DFT results

SiH3Br* → SiH3* + Br* on the Si-terminated TaSi2(10-12) surface was studied in harmonic transition-state theory on RPBE//rev-vdW-DF2 (remark: it probably has a faster way to split; the reactant is unbound in this method, so this means little), where its decadic logarithm of the forward rate coefficient in s⁻¹ at 200 °C equals 6.1, its decadic logarithm of the forward rate coefficient in s⁻¹ at 300 °C equals 7.1 and its decadic logarithm of the forward rate coefficient in s⁻¹ at 400 °C equals 7.8.
Within DD-r2SCAN + one-dimensional multiphonon theory with HSE06 coupling, the H(i)–Au(Si) complex in Si (total spin moment of 1 μB in the +1 charge state and 2 μB in the 0 charge state) (remark: the spin is unsure; from an extrapolated curve; such values missed their lab check badly, and real capture can be far faster) is found to have a σp (direct multiphonon, 300 K, q = 0) of 9.5e-15 cm².